DFT results

| Formula | System | Method | Remark | Result |
|---|---|---|---|---|
| N replacing O near the interface of an amorphous Al2O3 layer on amorphous In3GaZn2O8 | 6.9 Å from interface 1 on the amorphous In3GaZn2O8 side | HISS | one site in one model; the glass itself may hold the carrier; includes a wider rearrangement of the stack; the same calculation in HSE06 missed its lab check | +3/-1 trap level above the valence band edge of amorphous In3GaZn2O8 2.27 eV |
| Ga replacing Hf near the interface of an amorphous HfO2 layer on amorphous In3GaZn2O8 | 5.8 Å from interface 1 in a-HfO2, coordinated by 6 O | TASK | one site in one model; a metastable level in HSE06; involves a charge at which the stack's own anions bond to each other; the same calculation in HSE06 missed its lab check | +1/0 trap level above the valence band edge of amorphous In3GaZn2O8 0.08 eV |